r2SCAN run on TlBaBiTeO6 in F-43m finished: calculated band gap = 1.9 eV
HSE06 run on trigonal Li4Sr3Mg2Sb2S4 in P-3m1 finished: calculated least direct gap = 2.15 eV, calculated band gap with spin-orbit coupling = 1.58 eV
r2SCAN run on CaAu in Pnma finished: volume = 25 Å³/atom
r2SCAN run on monoclinic Zr11WC12 in C2/m finished: shear modulus = 183 GPa, Young's modulus = 439 GPa
r2SCAN run on cubic perovskite SrMoO3 finished: bulk modulus = 191 GPa
r2SCAN run on rhombohedral CaIrO3 in R-3, no spin finished: formation energy = -1.8 eV/atom
r²SCANh run on Zn24Se6S17 in Pm finished: calculated band gap = 2.8 eV
r2SCAN run on (011) monoclinic SrSbO3 surface in P2_1/c finished: surface energy = 0.3 J/m2